DFT results

Cd₄Ti₈N₇ [P-3m1]
functional: PBEsol
E_f: -1.46 eV per atom

MgIr₅Ag₂ [P2/m]
functional: r²SCAN
E_f: 0.02 eV per atom

wurtzite-derived BeCN₂
functional: r²SCAN
E_f: -0.47 eV per atom

ThSi [Fm-3m]
functional: r2SCAN+rVV10
E_f: -0.69 eV per atom
measured: ThSi (Pnma): formation enthalpy = -30.6 kcal/mol (298 K)